skutterudite LaRu4P12 ((001) biaxial strain, ε = -1.5%) was studied in DFT-r2SCAN, where its DOS within ~0.4 eV of EF equals 0.156 states/eV per atom.